Simulation summary

| formula | symmetry | system | functional | substitutional energy [eV] |
|---|---|---|---|---|
| CZSiS (Cu2ZnSiS4) | Pmn21 | Cr_{Zn}, 1 in every 4 substituted | PET-OMat-S (machine-learned potential) | 1.07 |